Crystal; Case; Functional; Remark; Shortest adsorbate–surface H–W distance [Å]; Maximum adsorption-induced C–H bond length change [Å]
SiHMe3 adsorbed on bare W(110); molecularly adsorbed at 0.88 per nm²; r²SCAN+rVV10; at best metastable, as a reacted form is lower in r2SCAN+rVV10; 2.32; 0.022